Simulation summary

We ran r2SCAN on ordered YSc0.5Ga0.5N2 (P4mm) and found that its softest optical mode frequency at q = 0 (negative if unstable) is -229.9 cm⁻¹.
When Mg2Zn (P-62m) is calculated with PBE, the atomic volume is 20 Å³/atom.